Relaxed structures from a DFT study of As on Cd's site in Mg3CdTe4 (P-43m)

They can include metastable forms and reference structures, such as a clean host or a free molecule. Learned potentials proposed many of the starting structures, and made any amorphous part.

A periodic cell (AsCd11Mg36Te48, charge -3), relaxed in r2SCAN+rVV10:
96
Lattice="6.4584 12.9167 6.4584 6.4584 6.4584 -12.9167 -6.4584 12.9167 -6.4584" pbc="T T T"
Mg 3.277 25.902 -16.066
Mg 0.407 15.799 -15.765
Te 1.819 17.802 -14.48
Te 4.807 27.596 -14.49
Cd -0.002 19.406 -13.005
Mg 3.311 16.142 -12.874
Mg 3.246 22.675 -12.911
Cd 6.442 25.965 -12.877
Cd 0.105 12.673 -12.672
Te 4.85 11.236 -11.277
Te -1.595 17.766 -11.319
Te 4.842 17.793 -11.278
Te 1.635 21.043 -11.304
Te 4.833 24.273 -11.257
Te 1.699 14.545 -11.236
Te 4.642 29.685 -10.325
Mg 6.581 9.598 -9.761
Mg 3.266 12.857 -9.677
Mg 6.423 16.13 -9.718
Mg 0.013 16.16 -9.697
Mg 3.232 19.423 -9.685
Mg 6.482 22.661 -9.675
Mg 3.283 26.034 -9.704
Mg -0.074 9.672 -9.585
Mg 9.733 19.451 -9.602
Te 4.818 8.06 -8.206
Te 7.976 17.787 -8.203
Te 1.631 11.283 -8.061
Te 8.086 11.31 -8.098
Te 4.807 14.542 -8.097
Te -1.626 14.6 -8.093
Te 1.642 17.778 -8.087
Te 4.798 21.079 -8.101
Te 1.653 24.296 -8.13
Te 8.172 24.161 -8.045
Te 4.953 27.225 -7.802
Mg 3.289 29.112 -6.591
Mg 3.266 9.621 -6.518
Mg -3.304 9.837 -6.518
Cd -0.013 12.955 -6.456
Mg 3.26 16.18 -6.455
Cd 6.496 19.439 -6.471
Mg 9.788 22.449 -6.493
Mg 3.201 22.665 -6.462
Cd 6.488 12.962 -6.408
Mg -3.265 16.105 -6.352
Mg 9.864 16.635 -6.435
Cd 0.007 19.436 -6.437
As 11.25 18.691 -5.763
Te -4.912 14.451 -4.975
Te 4.807 11.268 -4.854
Te 8.119 14.659 -4.926
Te 1.642 8.092 -4.836
Te -1.614 11.31 -4.807
Te 1.648 14.593 -4.815
Te -1.63 17.8 -4.811
Te 4.842 17.784 -4.823
Te 1.621 21.074 -4.801
Te 7.986 21.138 -4.805
Te 4.731 24.155 -4.677
Mg 9.884 19.35 -3.691
Mg -3.264 13.047 -3.341
Mg -3.116 6.37 -3.205
Mg 3.252 6.464 -3.246
Mg 0.017 9.697 -3.242
Mg 6.491 9.745 -3.234
Mg 3.255 12.933 -3.239
Mg 0.01 16.21 -3.219
Mg 6.533 16.184 -3.227
Mg 3.234 19.414 -3.233
Mg 0.084 22.733 -3.09
Mg 3.119 25.815 -3.108
Te 4.834 8.135 -1.652
Te 8.155 17.866 -1.72
Te 1.692 4.812 -1.648
Te -1.575 8.079 -1.61
Te 1.647 11.303 -1.63
Te -1.634 14.603 -1.647
Te 4.85 14.577 -1.649
Te 1.623 17.806 -1.609
Te 4.764 21.012 -1.551
Te 1.501 24.387 -1.459
Cd 0.046 6.389 0.018
Mg 3.255 9.723 0.029
Cd 0.012 12.983 -0.014
Mg 3.235 16.17 -0.016
Cd 6.475 19.33 -0.045
Cd 6.48 12.957 0.06
Te 1.655 8.092 1.638
Te 1.644 14.589 1.635
Te 8.175 14.61 1.602
Te 4.893 17.686 1.627
Te 1.832 20.94 1.645
Te 4.838 11.307 1.667
Mg 6.472 16.076 3.26
Te 4.954 14.487 4.848

A periodic cell (AsCd11Mg36Te48, charge -2, net moment 1 μB), relaxed in r2SCAN+rVV10:
96
Lattice="6.4584 12.9167 6.4584 6.4584 6.4584 -12.9167 -6.4584 12.9167 -6.4584" pbc="T T T"
Te 1.485 20.838 -17.871
Mg 3.266 25.841 -16.098
Mg 0.37 15.804 -15.802
Te 1.784 17.76 -14.467
Mg 3.302 16.112 -12.852
Cd 0.017 19.366 -12.935
Mg 3.249 22.617 -12.907
Cd 6.466 25.859 -12.871
Cd 0.046 12.737 -12.726
Te 4.852 11.226 -11.262
Te -1.609 17.737 -11.283
Te 1.659 21.003 -11.269
Te 1.673 14.522 -11.232
Te 4.857 17.743 -11.247
Te 4.833 24.205 -11.248
Te 4.651 29.839 -10.468
Mg 3.478 6.504 -9.963
Mg 6.594 9.607 -9.752
Mg 3.264 12.852 -9.668
Mg -0.005 16.119 -9.669
Mg 6.458 16.104 -9.668
Mg 3.24 19.366 -9.658
Mg 0.034 22.613 -9.668
Mg 6.489 22.607 -9.659
Mg 3.244 25.917 -9.703
Mg -0.031 9.648 -9.603
Mg 9.732 19.42 -9.631
Te 4.878 8.096 -8.122
Te 1.642 11.26 -8.053
Te 8.105 11.281 -8.082
Te -1.65 14.545 -8.078
Te 4.819 14.518 -8.071
Te 1.637 17.727 -8.069
Te 8.041 17.753 -8.127
Te 4.831 21.015 -8.074
Te 1.656 24.233 -8.093
Te 8.134 24.167 -8.041
Te 4.894 27.284 -7.887
Mg 3.257 9.636 -6.466
Mg 9.925 16.426 -6.504
Mg 9.768 22.497 -6.487
Cd -0.019 12.915 -6.444
Cd 6.491 12.921 -6.406
Mg -3.312 16.03 -6.355
Mg 3.248 16.136 -6.433
Cd -0.007 19.366 -6.421
Cd 6.477 19.376 -6.424
Mg 3.226 22.608 -6.445
As 11.121 18.816 -5.902
Te 8.144 14.615 -4.917
Te 1.645 8.08 -4.807
Te -1.63 11.274 -4.803
Te 4.829 11.253 -4.816
Te 1.644 14.543 -4.801
Te -1.655 17.718 -4.816
Te 4.838 17.724 -4.793
Te 1.637 21.01 -4.807
Te 8.045 21.064 -4.802
Te 4.756 24.136 -4.694
Mg -3.281 13 -3.326
Mg 0.041 3.182 -3.22
Mg -3.136 6.364 -3.2
Mg 3.248 6.448 -3.215
Mg 0.011 9.688 -3.222
Mg 3.261 12.911 -3.215
Mg 0.001 16.153 -3.216
Mg 6.555 16.156 -3.214
Mg 3.238 19.373 -3.213
Mg 0.112 22.682 -3.128
Mg 3.116 25.758 -3.091
Te 8.16 17.854 -1.687
Te 1.685 4.797 -1.622
Te -1.589 8.064 -1.605
Te 4.842 8.099 -1.624
Te 1.651 11.28 -1.616
Te -1.643 14.547 -1.642
Te 4.871 14.551 -1.639
Te 1.637 17.738 -1.617
Te -1.587 21.036 -1.619
Te 4.786 20.993 -1.567
Te 1.465 24.34 -1.439
Mg 9.705 16.178 -0.062
Mg 3.161 22.71 -0.064
Cd 0.032 6.392 0.024
Mg 3.257 9.693 0.035
Cd 0.002 12.936 -0.002
Mg 3.249 16.131 -0.004
Cd 6.48 19.341 -0.014
Cd 6.476 12.918 0.061
Te 1.642 14.552 1.635
Te 8.167 14.554 1.628
Te 4.882 17.685 1.626
Te 1.791 20.921 1.639
Te 1.657 8.073 1.651
Te 4.846 11.267 1.678
Te 4.909 14.539 4.802

A periodic cell (AsCd11Mg36Te48, net moment 1 μB), relaxed in r2SCAN+rVV10:
96
Lattice="6.4584 12.9167 6.4584 6.4584 6.4584 -12.9167 -6.4584 12.9167 -6.4584" pbc="T T T"
Te 1.503 20.89 -17.867
Mg 3.153 19.408 -16.218
Mg 0.024 16.113 -16.111
Te 1.641 17.741 -14.552
Te 4.806 27.466 -14.565
Mg 3.207 9.718 -12.9
Mg 3.226 16.144 -12.919
Cd -0.008 19.372 -12.93
Mg 3.208 22.591 -12.948
Te 4.826 11.28 -11.279
Te 1.63 14.548 -11.286
Te -1.644 17.738 -11.292
Te 4.822 17.735 -11.284
Te 1.626 21.004 -11.291
Te 4.803 24.186 -11.308
Mg 6.486 9.623 -9.757
Mg 3.194 6.491 -9.65
Mg 3.227 12.911 -9.696
Mg -3.196 12.954 -9.723
Mg -0.009 16.143 -9.694
Mg 6.459 16.144 -9.693
Mg 3.216 19.365 -9.7
Mg 6.439 22.597 -9.712
Mg 3.213 25.815 -9.706
Te 4.822 8.108 -8.095
Te 1.626 11.279 -8.103
Te 8.068 11.257 -8.127
Te 4.819 14.55 -8.107
Te -1.642 14.565 -8.092
Te 1.626 17.733 -8.101
Te 8.096 17.743 -8.094
Te 4.814 21.002 -8.11
Te 1.622 24.187 -8.106
Te 8.081 24.19 -8.116
Te 4.806 27.444 -8.099
As 12.527 18.993 -6.836
Mg 3.221 9.688 -6.463
Cd -0.013 12.914 -6.469
Cd 6.45 12.893 -6.486
Mg 3.219 16.134 -6.472
Mg 9.663 16.123 -6.463
Cd -0.029 19.349 -6.467
Cd 6.443 19.366 -6.473
Mg 3.213 22.586 -6.475
Cd 6.459 25.829 -6.462
Mg -3.205 9.667 -6.442
Mg -3.304 16.078 -6.426
Te 1.628 8.091 -4.829
Te -1.644 11.288 -4.822
Te 4.817 11.278 -4.831
Te 1.624 14.547 -4.835
Te 8.069 14.526 -4.838
Te -1.671 17.715 -4.849
Te 4.813 17.731 -4.838
Te 1.619 20.986 -4.846
Te 8.082 21.003 -4.84
Te 4.809 24.188 -4.842
Te 11.202 17.672 -4.732
Mg 0.036 3.274 -3.272
Mg -0.033 16.132 -3.251
Mg -0.017 22.579 -3.259
Mg 3.225 6.457 -3.234
Mg -0.011 9.688 -3.239
Mg 6.446 9.676 -3.242
Mg 3.215 12.907 -3.245
Mg 6.442 16.129 -3.247
Mg 3.211 19.358 -3.248
Mg 6.453 22.605 -3.242
Te -1.672 14.534 -1.671
Te 1.609 17.728 -1.658
Te 4.812 21.002 -1.664
Te 1.698 24.147 -1.713
Te 1.643 4.826 -1.633
Te -1.647 8.092 -1.648
Te 4.813 8.093 -1.64
Te 1.627 11.276 -1.643
Te 4.806 14.543 -1.649
Te 8.068 17.731 -1.645
Cd -0.008 6.455 -0.009
Mg 3.218 9.683 -0.006
Cd -0.032 12.914 -0.033
Cd 6.444 12.908 -0.022
Mg 3.208 16.14 -0.023
Mg 9.685 16.147 -0.015
Cd -0.022 19.363 -0.023
Cd 6.45 19.385 -0.01
Te 1.629 8.087 1.63
Te 4.819 11.281 1.625
Te 1.606 14.547 1.602
Te 8.085 14.546 1.61
Te 4.807 17.737 1.612
Te 1.617 20.999 1.612
Mg 3.216 6.437 3.217
Mg 3.2 12.911 3.193
Mg 3.222 19.374 3.216
Te 4.765 14.632 4.738

A periodic cell (AsCd11Mg36Te48, charge +2, net moment 1 μB), relaxed in r2SCAN+rVV10:
96
Lattice="6.4584 12.9167 6.4584 6.4584 6.4584 -12.9167 -6.4584 12.9167 -6.4584" pbc="T T T"
As 0 19.372 -19.371
Te 1.581 20.949 -17.788
Mg 3.244 12.903 -16.127
Mg 0.083 16.102 -16.101
Mg 3.272 19.287 -16.099
Te 4.814 14.567 -14.557
Te 4.809 21.004 -14.564
Te 1.623 17.747 -14.517
Te 4.827 27.436 -14.545
Cd 0.001 12.919 -12.908
Cd 6.458 12.976 -12.911
Mg 3.237 16.142 -12.895
Mg -3.218 16.157 -12.918
Cd -0.001 19.377 -12.858
Cd 6.459 19.364 -12.914
Mg 3.22 22.585 -12.908
Cd 6.456 25.782 -12.916
Mg 3.188 9.725 -12.834
Te 4.834 11.308 -11.292
Te 1.632 14.549 -11.277
Te 8.102 14.566 -11.27
Te -1.641 17.73 -11.265
Te 4.821 17.748 -11.275
Te 1.637 21.009 -11.263
Te 8.108 21.008 -11.262
Te 4.821 24.174 -11.282
Te 8.088 27.433 -11.283
Mg -0.009 9.701 -9.67
Mg 3.227 12.928 -9.675
Mg 9.673 12.904 -9.699
Mg -3.191 12.991 -9.724
Mg 6.442 16.142 -9.694
Mg 0.016 16.155 -9.681
Mg 9.645 19.288 -9.727
Mg 3.218 19.364 -9.675
Mg 6.447 22.587 -9.678
Mg 3.235 25.815 -9.696
Mg 3.187 6.535 -9.644
Mg 6.377 9.723 -9.647
Te 4.831 8.081 -8.065
Te 1.65 11.272 -8.096
Te 8.098 11.252 -8.112
Te -1.61 14.537 -8.083
Te 4.828 14.552 -8.091
Te 1.625 17.746 -8.072
Te 8.064 17.747 -8.079
Te 4.804 21.012 -8.089
Te 1.638 24.194 -8.104
Te 8.101 24.176 -8.088
Te 4.821 27.478 -8.114
Te 11.327 20.956 -8.04
Cd 0.055 12.918 -6.454
Cd 6.468 12.918 -6.471
Mg 3.228 16.143 -6.461
Mg 9.651 16.108 -6.535
Mg -3.192 16.179 -6.536
Cd 6.404 19.374 -6.455
Mg 3.21 22.599 -6.46
Cd 0.007 6.459 -6.45
Mg -3.187 9.643 -6.37
Mg 3.233 9.698 -6.438
Cd -0.016 19.376 -6.445
Te 11.337 17.791 -4.868
Te 1.639 8.09 -4.821
Te -1.604 11.287 -4.83
Te 4.844 11.288 -4.829
Te 1.65 14.55 -4.817
Te 8.123 14.562 -4.826
Te -1.657 17.71 -4.815
Te 4.81 17.736 -4.816
Te 1.629 21.02 -4.79
Te 8.061 21.003 -4.825
Te 4.798 24.197 -4.812
Mg 0.078 3.263 -3.263
Mg -0.078 22.566 -3.261
Mg 3.237 6.467 -3.226
Mg 0.02 9.683 -3.217
Mg 6.452 9.683 -3.226
Mg 3.24 12.906 -3.237
Mg 0.006 16.128 -3.234
Mg 6.453 16.141 -3.244
Mg 3.218 19.357 -3.219
Te 8.102 17.738 -1.656
Te 1.62 4.849 -1.618
Te 4.822 8.092 -1.627
Te 1.64 11.29 -1.634
Te 4.824 14.553 -1.649
Te 1.633 17.716 -1.632
Te 4.8 21.017 -1.63
Te 1.588 24.247 -1.574
Mg 3.221 9.684 -0.012
Cd 6.456 12.914 -0.05
Mg 3.235 16.128 -0.006
Te 4.834 11.287 1.611
Te 8.085 14.542 1.608
Te 4.826 17.715 1.648

A periodic cell (AsCd5Mg18Te24, charge -2, net moment 1 μB), relaxed in r2SCAN+rVV10 with forces of up to 0.11 eV/Å left:
48
Lattice="6.4584 -6.4584 6.4584 6.4584 -6.4584 -6.4584 6.4584 12.9167 0" pbc="T T T"
As 6.511 -5.829 -5.12
Te 11.173 4.7 -4.88
Te 8.131 1.58 -4.843
Te 8.682 -4.254 -4.597
Mg 6.13 -3.691 -3.553
Mg 9.683 -6.416 -3.263
Mg 12.826 3.245 -3.266
Mg 9.838 6.5 -3.323
Mg 9.632 -0.116 -3.201
Te 4.887 1.604 -1.751
Te 7.914 -1.735 -1.719
Te 14.554 -1.629 -1.7
Te 8.118 4.877 -1.718
Te 14.494 4.87 -1.692
Te 11.336 -4.844 -1.585
Te 11.248 1.581 -1.64
Te 11.141 8.113 -1.46
Mg 9.715 -9.707 -0.151
Mg 3.441 3.394 -0.24
Mg 16.122 -3.283 -0.088
Mg 9.615 -3.209 -0.092
Mg 9.679 3.268 -0.061
Cd 12.933 -6.518 0.042
Cd 6.443 -6.441 0.027
Mg 3.074 -3.044 -0.032
Cd 6.495 -0.029 -0.037
Cd 12.958 0.001 -0.01
Cd 6.588 6.57 -0.044
Te 11.2 -8.097 1.59
Te 8.101 -4.802 1.63
Te 11.273 -1.653 1.57
Te 4.81 -1.599 1.628
Te 8.084 1.673 1.588
Te 14.591 1.657 1.588
Te 11.276 4.796 1.631
Te 4.936 4.948 1.564
Te 8.129 8.159 1.683
Mg 6.362 -3.291 3.231
Mg 12.965 -3.223 3.156
Mg 9.701 0.026 3.151
Mg 6.42 3.235 3.196
Mg 13.04 3.299 3.239
Mg 9.597 -6.54 3.259
Mg 9.786 6.536 3.261
Te 8.078 -1.601 4.723
Te 11.324 1.631 4.739
Te 4.942 -4.911 4.921
Te 14.383 4.989 4.897

A periodic cell (AsCd5Mg18Te24, charge +2, net moment 1 μB), relaxed in HSE06:
48
Lattice="6.4584 -6.4584 6.4584 6.4584 -6.4584 -6.4584 6.4584 12.9167 0" pbc="T T T"
Te 8.026 -4.905 -4.891
Te 11.351 4.897 -4.895
Te 11.27 -1.668 -4.834
Te 8.102 1.67 -4.831
Mg 9.687 0.001 -3.274
Mg 9.733 -6.541 -3.209
Mg 6.391 -3.188 -3.216
Mg 12.989 3.186 -3.218
Mg 9.645 6.534 -3.212
Te 11.245 -4.818 -1.671
Te 8.109 -1.663 -1.687
Te 11.267 1.665 -1.689
Te 8.127 4.815 -1.675
Te 4.819 -4.815 -1.634
Te 14.506 -1.62 -1.619
Te 4.865 1.613 -1.617
Te 17.805 1.564 -1.555
Te 14.566 4.802 -1.63
Te 8.033 11.335 -1.563
Mg 16.103 -3.255 -0.083
Mg 3.269 3.249 -0.08
Cd 12.902 -6.391 -0.009
Mg 9.692 -3.215 -0.009
Cd 6.52 -0.034 -0.009
Cd 12.851 0.028 -0.012
Mg 9.676 3.212 -0.012
Cd 6.478 6.39 -0.008
Cd 12.921 6.452 0.001
As 6.463 12.909 -0.001
Mg 9.66 -9.653 0.088
Mg 9.724 9.64 0.082
Te 11.268 -8.051 1.645
Te 8.091 -4.83 1.615
Te 4.862 -1.669 1.647
Te 11.265 -1.622 1.631
Te 8.104 1.621 1.632
Te 14.514 1.659 1.645
Te 11.283 4.823 1.611
Te 8.113 8.046 1.645
Mg 9.713 -6.37 3.221
Mg 6.552 -3.21 3.224
Mg 12.904 -3.212 3.211
Mg 9.684 -0.001 3.237
Mg 6.46 3.21 3.209
Mg 12.82 3.199 3.218
Mg 9.662 6.359 3.222
Te 8.074 -1.61 4.859
Te 11.299 1.604 4.859

A periodic cell (AsCd5Mg18Te24, charge +1), relaxed in HSE06 with forces of up to 0.12 eV/Å left:
48
Lattice="6.4584 -6.4584 6.4584 6.4584 -6.4584 -6.4584 6.4584 12.9167 0" pbc="T T T"
Te 11.339 4.884 -4.882
Te 8.078 -4.839 -4.837
Te 11.294 -1.634 -4.83
Te 8.115 1.663 -4.825
Mg 9.725 -6.487 -3.219
Mg 6.432 -3.189 -3.225
Mg 9.703 0.011 -3.246
Mg 12.974 3.226 -3.24
Mg 9.682 6.517 -3.237
Te 8.107 -1.634 -1.657
Te 11.297 1.67 -1.673
Te 8.129 4.831 -1.674
Te 8.105 -8.084 -1.637
Te 4.832 -4.807 -1.641
Te 11.278 -4.814 -1.647
Te 14.542 -1.623 -1.634
Te 4.842 1.638 -1.628
Mg 9.677 -9.655 0.035
Cd 6.467 -6.445 -0.005
Cd 12.932 -6.413 -0.004
Mg 3.256 -3.238 0.031
Mg 9.694 -3.216 -0.005
Mg 16.14 -3.235 -0.049
Cd 6.494 0.004 -0.01
Cd 12.896 0.019 -0.021
Mg 9.694 3.231 -0.017
Mg 3.256 3.251 -0.027
Cd 6.481 6.427 -0.023
Te 11.284 -8.058 1.629
Te 8.096 -4.819 1.626
Te 4.853 -1.638 1.633
Te 11.284 -1.618 1.624
Te 8.109 1.641 1.627
Te 14.537 1.657 1.627
Te 11.289 4.836 1.615
Te 8.108 8.079 1.619
Mg 9.706 -6.409 3.222
Mg 6.507 -3.21 3.224
Mg 12.917 -3.213 3.216
Mg 9.687 0 3.224
Mg 6.465 3.226 3.217
Mg 12.866 3.215 3.212
Mg 9.672 6.417 3.21
Te 4.841 -4.84 4.84
Te 8.091 -1.62 4.841
Te 11.294 1.619 4.832
Te 14.527 4.843 4.838
As 6.474 -6.436 6.44

A periodic cell (AsCd5Mg18Te24, net moment 1 μB), relaxed in HSE06:
48
Lattice="6.4584 -6.4584 6.4584 6.4584 -6.4584 -6.4584 6.4584 12.9167 0" pbc="T T T"
Te 7.985 -4.922 -4.916
Te 11.279 -1.633 -4.796
Te 8.075 1.631 -4.803
Te 11.239 4.78 -4.713
Mg 9.646 -6.378 -3.268
Mg 6.532 -3.263 -3.264
Mg 12.934 -3.217 -3.214
Mg 9.694 0.017 -3.212
Mg 12.976 3.226 -3.169
Mg 6.481 3.254 -3.199
Mg 9.69 6.524 -3.17
Te 1.709 -1.654 -1.678
Te 8.129 -8.056 -1.612
Te 4.856 -4.778 -1.605
Te 11.284 -4.808 -1.634
Te 8.104 -1.63 -1.628
Te 14.581 -1.625 -1.618
Te 11.302 1.643 -1.612
Te 4.843 1.683 -1.589
Te 8.115 4.851 -1.603
Mg 9.698 -9.64 0.049
Cd 6.476 -6.436 0.009
Cd 12.904 -6.449 -0.004
Mg 9.714 -3.202 0.008
Mg 16.138 -3.234 0.038
Cd 6.478 0.011 -0.003
Cd 12.928 -0.009 0.006
Mg 9.71 3.244 0.023
Cd 6.443 6.45 0.022
Mg 3.274 -3.212 0.065
Mg 3.183 3.192 0.088
Te 8.117 -4.8 1.643
Te 8.111 1.645 1.648
Te 14.564 1.638 1.633
Te 11.309 4.846 1.648
Te 8.091 8.1 1.635
Te 11.312 -8.076 1.67
Te 4.847 -1.587 1.669
Te 11.299 -1.616 1.661
Mg 9.752 -6.385 3.235
Mg 6.537 -3.152 3.226
Mg 12.927 3.229 3.228
Mg 9.693 6.468 3.225
Mg 9.713 0.03 3.254
Te 4.803 -4.731 4.761
Te 8.139 -1.602 4.867
Te 11.303 1.664 4.856
As 12.554 6.108 6.101

A periodic cell (AsCd5Mg18Te24, charge -1), relaxed in HSE06:
48
Lattice="6.4584 -6.4584 6.4584 6.4584 -6.4584 -6.4584 6.4584 12.9167 0" pbc="T T T"
Te 7.985 -4.915 -4.909
Te 8.139 1.685 -4.865
Te 11.28 -1.626 -4.803
Te 11.249 4.758 -4.662
Mg 9.63 -6.333 -3.278
Mg 6.584 -3.258 -3.274
Mg 12.902 -3.223 -3.211
Mg 9.697 0.049 -3.24
Mg 6.508 3.24 -3.234
Mg 13.024 3.212 -3.188
Mg 9.708 6.548 -3.195
Te 11.231 -11.138 -1.683
Te 1.724 -1.673 -1.659
Te 8.156 -8.056 -1.608
Te 11.287 -4.818 -1.611
Te 4.862 -4.746 -1.609
Te 8.116 -1.59 -1.625
Te 14.519 -1.63 -1.612
Te 11.319 1.643 -1.62
Te 4.845 1.708 -1.602
Te 8.118 4.858 -1.629
Mg 16.271 -3.116 -0.056
Cd 6.482 -6.428 -0.034
Cd 12.934 -6.438 0.033
Mg 9.704 -3.199 0.001
Cd 6.455 0.024 -0.004
Cd 12.938 0.027 0.045
Mg 9.701 3.238 -0.015
Mg 9.698 -9.641 0.091
Mg 3.254 -3.223 0.093
Mg 3.164 3.177 0.125
Cd 6.496 6.456 0.052
Te 8.106 -4.798 1.643
Te 8.108 1.654 1.648
Te 11.308 4.837 1.585
Te 11.323 -8.051 1.699
Te 4.845 -1.573 1.674
Te 11.292 -1.624 1.657
Te 14.52 1.686 1.685
Te 8.163 8.027 1.693
Mg 6.507 -3.164 3.239
Mg 9.724 -6.392 3.265
Mg 9.691 0.004 3.254
Mg 12.851 3.328 3.328
Mg 9.823 6.371 3.359
Te 11.311 1.595 4.85
Te 8.126 -1.616 4.873
As 12.252 5.825 5.831

A periodic cell (AsCd5Mg18Te24, charge -2, net moment 1 μB), relaxed in HSE06:
48
Lattice="6.4584 -6.4584 6.4584 6.4584 -6.4584 -6.4584 6.4584 12.9167 0" pbc="T T T"
Te 7.963 -4.93 -4.996
Te 11.078 4.007 -4.045
Mg 9.97 6.529 -3.519
Mg 9.625 -6.369 -3.384
Mg 6.602 -3.262 -3.323
Mg 9.702 0.123 -3.315
Mg 6.54 3.22 -3.218
Mg 13.311 2.932 -2.941
Te 4.895 -4.786 -1.694
Te 11.268 -4.82 -1.7
Te 8.141 -1.568 -1.691
Te 14.498 -1.619 -1.742
Te 4.818 1.667 -1.668
Te 8.147 4.945 -1.732
Te 8.243 -8.04 -1.579
Te 11.346 1.495 -1.504
Mg 3.197 -3.148 -0.164
Mg 9.699 -3.207 -0.051
Mg 16.357 -2.94 -0.096
Cd 6.449 0.02 -0.055
Mg 9.711 3.3 -0.108
Cd 6.46 6.459 -0.059
Mg 9.817 -9.735 -0.015
Cd 6.469 -6.446 -0.037
Cd 12.895 -6.437 -0.006
Mg 3.132 3.175 0.016
Cd 12.988 -0.123 0.122
As 17.567 -0.569 0.52
Te 14.574 -4.73 1.489
Te 8.209 8.035 1.538
Te 8.129 -4.813 1.603
Te 4.822 -1.613 1.561
Te 8.1 1.69 1.561
Te 14.548 1.682 1.621
Te 11.322 4.808 1.595
Te 4.773 4.86 1.56
Te 11.315 -8.075 1.664
Te 11.26 -1.68 1.7
Mg 6.404 3.255 3.146
Mg 6.445 -3.211 3.176
Mg 9.678 0.073 3.218
Mg 9.784 6.479 3.224
Mg 9.627 -6.524 3.288
Mg 13.023 3.325 3.276
Te 4.888 -4.806 4.765
Te 8.084 -1.598 4.782
Te 11.309 1.694 4.786
Te 7.969 -7.945 4.934

A periodic cell (AsCd5Mg18Te24, charge -3), relaxed in HSE06 with forces of up to 0.15 eV/Å left:
48
Lattice="6.4584 -6.4584 6.4584 6.4584 -6.4584 -6.4584 6.4584 12.9167 0" pbc="T T T"
Te 7.998 -4.895 -5.006
Te 11.215 -1.54 -4.921
Te 11.065 3.838 -3.865
Mg 9.943 6.458 -3.702
Mg 9.613 -6.389 -3.399
Mg 6.603 -3.274 -3.319
Mg 9.741 0.22 -3.312
Mg 6.531 3.217 -3.193
Mg 13.337 2.882 -2.901
Te 4.866 -4.835 -1.765
Te 14.448 -1.623 -1.798
Te 11.249 -4.814 -1.718
Te 8.152 -1.544 -1.72
Te 4.809 1.657 -1.662
Te 8.13 4.965 -1.75
Te 8.281 -8.054 -1.559
Te 11.373 1.417 -1.394
Mg 3.225 -3.166 -0.212
Mg 9.733 3.316 -0.169
Cd 6.453 -6.453 -0.085
Mg 9.691 -3.184 -0.06
Cd 6.463 0.012 -0.054
Cd 6.459 6.513 -0.092
Mg 9.819 -9.783 0.008
Cd 12.908 -6.415 -0.031
Mg 16.305 -2.791 -0.011
Mg 3.138 3.218 0.003
Cd 13.084 -0.163 0.195
As 17.692 -0.739 0.656
Te 14.549 -4.705 1.487
Te 8.096 1.718 1.54
Te 8.243 8.043 1.517
Te 11.347 -8.08 1.632
Te 8.113 -4.807 1.578
Te 4.829 -1.63 1.552
Te 11.299 4.832 1.579
Te 11.255 -1.69 1.722
Te 14.491 1.761 1.675
Mg 6.359 3.272 3.103
Mg 9.651 -6.528 3.232
Mg 6.4 -3.259 3.201
Mg 9.688 0.111 3.21
Mg 9.772 6.484 3.236
Mg 12.957 3.379 3.324
Te 8.074 -1.59 4.741
Te 4.898 -4.869 4.818
Te 11.236 1.753 4.83
Te 8.026 -7.923 4.905

A periodic cell (AsCd5Mg18Te24, charge +3), relaxed in HSE06:
48
Lattice="6.4584 -6.4584 6.4584 6.4584 -6.4584 -6.4584 6.4584 12.9167 0" pbc="T T T"
As 12.914 6.457 -6.442
Te 7.979 -4.948 -4.933
Te 11.386 4.952 -4.934
Te 11.264 -1.686 -4.83
Te 8.109 1.688 -4.832
Mg 9.688 0.003 -3.288
Mg 9.755 -6.57 -3.186
Mg 6.359 -3.162 -3.198
Mg 13.011 3.168 -3.202
Mg 9.615 6.573 -3.187
Te 11.234 -4.808 -1.681
Te 8.12 -1.671 -1.705
Te 11.255 1.675 -1.704
Te 8.138 4.806 -1.685
Te 4.803 -4.795 -1.624
Te 14.485 -1.604 -1.605
Te 4.886 1.603 -1.604
Te 14.567 4.797 -1.624
Te 1.514 -1.513 -1.498
Te 17.857 1.514 -1.492
Mg 16.079 -3.272 -0.126
Mg 3.294 3.268 -0.121
Cd 6.456 -6.458 -0.001
Cd 12.894 -6.368 -0.006
Mg 9.701 -3.201 -0.009
Cd 6.545 -0.05 -0.004
Cd 12.83 0.05 -0.003
Mg 9.668 3.202 -0.01
Cd 6.483 6.361 -0.007
Mg 9.645 -9.629 0.13
Mg 9.724 9.634 0.128
Te 8.089 -4.825 1.599
Te 11.264 -1.614 1.635
Te 8.107 1.615 1.637
Te 11.279 4.828 1.598
Te 11.257 -8.028 1.661
Te 4.871 -1.679 1.661
Te 14.499 1.683 1.662
Te 8.114 8.03 1.659
Mg 9.721 -6.314 3.216
Mg 6.598 -3.195 3.216
Mg 12.901 -3.206 3.206
Mg 9.685 -0.001 3.24
Mg 6.468 3.206 3.209
Mg 12.769 3.197 3.216
Mg 9.647 6.315 3.215
Te 8.066 -1.596 4.875
Te 11.308 1.592 4.874
